DFT results

compound  space group  method  remark  result
NaNdO₂  No. 141  DFT-r2SCAN  4f moments left out  net magnetization 0.00 μB/atom
Na₂NiP₂  No. 63  DFT-HSE06  -  calculated minimum direct band gap 1.24 eV
As₂RuY₃  No. 164  DFT-r2SCAN  -  calculated band gap Eg 0.00 eV
OsPZr  No. 62  DFT-r2SCAN  -  volume per atom 15.4 A^3/atom
BiS₂SbSe  No. 160  DFT-r2SCAN  -  ε_inf 14.88
CaHg₆Zr  No. 225  linear response in PBEsol  -  electron-phonon mass enhancement parameter λ 0.67
LuAg2  I4/mmm  DFT-PBEsol  -  ρ(300 K) 7.5 μΩ-cm
I₂Pb₃Se₃Sn  No. 156  r2SCAN+rVV10  -  net magnetization 0.00 μB/atom
Pb2CdF6  P-3m1  DFT-r2SCAN  -  net magnetization 0.00 μB/atom
Ba₄PtS₃  No. 221  DFT-r2SCAN  without LO-TO splitting  highest-frequency Γ mode without LO–TO splitting 173 1/cm
Ga₂InSe₃  No. 12  DFT-HSE06  -  calculated band gap Eg 1.44 eV
GaInYb  No. 186  BEEF-vdW  -  net magnetization 0.00 μB/atom
BaBiPbTl  No. 47  r2SCAN+rVV10  -  net magnetization 0.00 μB/atom
MoSi2-type Ti2Pd  I4/mmm  phonons alone in PBEsol, at 300 K  -  electron mean free path at 300 K 7.9 nm
Rb₂S₃  No. 36  r2SCAN+rVV10  -  net magnetization 0.00 μB/atom
LiNbTe₂  No. 11  DFT-r2SCAN  -  mass density 6.40 g cm⁻³; cohesive energy Ec 3.91 eV atom⁻¹; N(EF) 0.286 per eV per atom
orthorhombic Pd₂Sn  -  DFT-r2SCAN  -  volume per atom 16.8 A^3/atom
BiCs₃  No. 225  r2SCAN+rVV10  -  formation energy from the elements -0.54 eV atom⁻¹
Ba₃Nd₂O₉Y₂  No. 155  DFT-r2SCAN  -  static dielectric constant 31.0
AlBeIr₂  No. 225  DFT-r2SCAN  -  volume per atom 12.2 A^3/atom
FSeY  No. 63  derived from perturbation theory for the dielectric response (r2SCAN)  -  nγ − nβ 0.307
BaMg₃Si  No. 194  a learned potential, on a structure that the potential relaxed and DFT didn't  -  mean atomic volume of the structure optimised with a machine-learned potential and not with DFT 26.97 A^3/atom; MLIP formation energy (MLIP-relaxed structure, no DFT relaxation) -0.023 eV atom⁻¹; ΔE_MLIP vs. competing phases (MLIP-relaxed, not DFT-relaxed) 257 meV atom⁻¹
Mg₂N₃V  No. 36  DFT-HSE06  -  calculated minimum direct band gap 3.43 eV
MgAgAl  Pnma  r2SCAN, from the optical spectrum  -  intraband plasma frequency 5.85 eV